DFT results

According to r2SCAN+D3(BJ), SnSSe (Pm) has a formation energy of -0.50 eV per atom.
According to DFT (LDA), WAu5 (P-62m) (remark: doubtful: it includes the strain energy of another functional's geometry) has a formation energy of 0.28 eV per atom.
At the DFT (LDA) level, CoNiGe2 (P2_1/m) (remark: doubtful: it includes the strain energy of another functional's geometry) shows a formation energy of -0.25 eV per atom.
According to DFT-HSE06, ordered Rb0.5K0.5HI2 (I4) has a formation energy of -0.88 eV per atom.
According to DFT-PBEsol, Pt3Ni3Cd2 (Pmmm) (spins ferromagnetic) has a formation energy of -0.06 eV per atom.
At the vdW-DF2 level, Y3NiZn2Al3 (P-62m) shows a formation energy of -0.59 eV per atom.
At the DFT-PBEsol level, Hf3Zr2RuN6 (P3m1) shows a formation energy of -1.37 eV per atom.
At the DFT (LDA) level, Ti6ZnGa (Pm-3) (remark: doubtful: it includes the strain energy of another functional's geometry) shows a formation energy of -0.26 eV per atom.